{"compound": "CaLa2Hf", "space_group": "P-3m1", "method": "optB88-vdW", "remark": "without LO-TO splitting", "ω_max(Γ) [1/cm]": 117}
{"compound": "Ta2MoCN2", "space_group": "Amm2", "method": "PET-OMat-S (machine-learned potential)", "remark": "without LO-TO splitting", "ω_max(Γ) [1/cm]": 735}